{"formula": "surface reaction MoOCl₃_ads → MoCl₃_ads + O_ads on Mo(110) with 10.7 × 10¹⁴ cm⁻² of preadsorbed O", "case": "slab area 1.12 × 10⁻¹⁴ cm² per cell", "xc": "r2SCAN+rVV10//rev-vdW-DF2", "remark": "the same calculation in rev-vdW-DF2 missed its lab check on clean surfaces' barriers; the layer has a lower arrangement that the search missed; the barrier may be far too high, as the path may not begin at the reactant's lowest pose; the layer rearranges into a higher form than its reference, and a lower one may exist; only an estimate, as no saddle converged", "energy of the transition state relative to the gas-phase reactant [eV]": -1.73, "energy of the transition state less that on the clean surface, both relative to the gas [eV]": 3.46}
{"formula": "elementary step (CH₃)₂NNH₂* → CH₃N(CH₂)NH₂* + H* on PF₃-covered Ru(0001) with 2.9 preadsorbed PF₃ per nm²", "case": "slab area 1.02 × 10⁻¹⁴ cm² per cell", "xc": "RPBE//rev-vdW-DF2", "remark": "any barrier to entering the layer is left out", "energy of the transition state relative to the gas-phase reactant [eV]": 0.26}
{"formula": "reaction Rh(acac)(cod)* → Rh(acac)* + cod* on Rh(111) precovered with 1.3 acac per nm²", "case": "1.57 nm² cell, acac: acetylacetonate, cod: 1,5-cyclooctadiene", "xc": "RPBE//rev-vdW-DF2", "energy of the transition state relative to the gas-phase reactant [eV]": 3.62}
{"formula": "reaction NH₃* → NH₂* + H* on Ir(211) precovered with 1.6 hfac per nm²", "case": "1.82 nm² cell, hfac: hexafluoroacetylacetonate", "xc": "optB88-vdW//rev-vdW-DF2", "remark": "the same calculation in rev-vdW-DF2 missed its lab check on clean surfaces' barriers; any barrier to entering the layer is left out", "energy of the transition state relative to the gas-phase reactant [eV]": -0.61}